With HSE, we obtain for NiBa2N2 in Fmmm a computed electronic band gap of 1.55 eV.
With r²SCAN, we obtain for CdZrGeO5 in C2/c (remark: without LO-TO splitting) an ω_max(Γ) of 860 cm⁻¹.
With HSE, we obtain for AlGaBeSe4 in I-4 ((001)-plane biaxial strain: +1.6%, cell clamped out of plane) a computed electronic band gap of 2.63 eV.
With r²SCAN, we obtain for GaAsSiO in P4/nmm a formation energy from the elements of -0.48 eV atom⁻¹.
Calculations on Mg2HgZnS4 in P3m1 (at 1 GPa) with HISS yield a volume per atom of 22.1 Å^3/atom.
Calculations on MoPt2-type Ni2V (biaxially strained by -0.8% in the (001) plane) with r²SCAN yield a DOS near EF (about ±0.2 eV) of 0.792 states/eV per atom, an average Fermi velocity of 3.706 10⁵ m/s, a total energy per atom referenced to zero strain of 1.972 meV atom⁻¹ and an average in-plane normal stress (+ tensile, − compressive) of -3.710 GPa.
With GGA-PBEsol, we obtain for Cu3Au-type InPt3 (uniaxial [001] strain of +3.6%, laterally clamped) (remark: without LO-TO splitting) an ω_max(Γ) of 172 cm⁻¹.
Calculations on Cd3SrS4 in P4/mmm with AK13 yield a CBM effective mass of 0.25 m0.
With GGA-PBEsol, we obtain for Cs5H3F2 in C2/m (remark: doubtful) a hole effective mass (harmonic mean over directions) of 1.517 m0.
With r2SCAN+D3(BJ), we obtain for Cu2SiO3 in Cmc21 (biaxially strained by -1.6% in the (100) plane) a volume per atom of 12.3 Å^3/atom.
With DD-RSH-CAM, we obtain for AgInGeO4 in I-4 a computed direct band gap of 4.146 eV.
Calculations on GaInSc2N4 in P2/m (biaxially strained by +2.4% in the (001) plane) with GGA-PBEsol yield a computed electronic band gap of 1.32 eV.
With LDA (VWN), we obtain for MoTiSi3C5 in P3m1 a DOS near EF (about ±0.2 eV) of 0.313 states/eV per atom.
With LAK, we obtain for TiGeP2O in Cc a hole effective mass (harmonic mean over directions) of 0.831 m0.
Calculations on GaCoMn2 in F-43m (biaxially strained by +1.2% in the (001) plane) with SevenNet-l3i5 (machine-learned potential) yield a volume per atom of 12.5 Å^3/atom.
With M06-SX, we obtain for CsY2TlSe4 in P-6m2 (-0.5% uniaxial strain along [0001]) a computed direct band gap of 3.038 eV.